{"formula": "alpha-cristobalite SiO2 (101) surface, single silanol coverage 4.9 /nm²", "case": "reaction O-Hf(OMe)3* → O-HfH(OMe)2* + H2C=O (β-hydride elimination; following O-H* + Hf(OMe)4 → O-Hf(OMe)3* + MeOH; the grafted Hf is bonded to one O and one OH of the surface), A = 1.63 nm² per surface cell", "xc": "transition-state theory on r2SCAN+rVV10", "remark": "not checked against measurements; the products lie above the transition state; the saddle may be that of another motion", "decadic logarithm of the kinetic constant for passing over the barrier, k in s⁻¹, at 100 °C": -18.7, "decadic logarithm of the kinetic constant for passing over the barrier, k in s⁻¹, at 200 °C": -12.0, "decadic logarithm of the kinetic constant for passing over the barrier, k in s⁻¹, at 300 °C": -7.7, "decadic logarithm of the kinetic constant for passing over the barrier, k in s⁻¹, at 400 °C": -4.6}
{"formula": "dimer-reconstructed Si(100)-(2×1) surface with each dimer atom capped by one Cl", "case": "etch step (*Ge)2SiCl2 → the surface without it + SiCl2(g) (SiCl2 leaving; once the site has reacted with 1 Cl2; Ge in place of three of the site's Si neighbours), surface area of 1.18 nm² per cell", "xc": "transition-state theory on r2SCAN+rVV10", "remark": "this method missed its lab check on barriers; includes the strain of a crowded layer; the products lie above the transition state; the saddle may be that of another motion", "decimal logarithm of the rate constant for surmounting the barrier (s⁻¹) at T = 25 °C": -4.0, "decimal logarithm of the rate constant for surmounting the barrier (s⁻¹) at T = 250 °C": 3.9, "decimal logarithm of the rate constant for surmounting the barrier (s⁻¹) at T = 600 °C": 8.2}